First-principles data

Formula  System  Functional  Remark  Result
ZnTe (F-43m) with a substitutional arsenic concentration of 1.1×10²¹ cm⁻³ (6.25% of the tellurium sublattice)  neutral dopants in a periodic supercell, undoped r2SCAN+rVV10 lattice parameters  DFT (r2SCAN)  not checked against measurements  change from spin-orbit coupling in the Fermi level's depth in the band (undoped host with as many holes in rigid bands) 0.173 eV
GaAlAs2 in the P-4m2 structure with 6.25% Se occupancy of the As sublattice (1.4×10²¹ cm⁻³)  chemically ordered alloy, periodic neutral impurities, r2SCAN lattice of the undoped host  DFT (r2SCAN)  not checked against measurements  change from spin-orbit coupling in the Fermi level's depth in the band (undoped host with as many electrons in rigid bands) -0.001 eV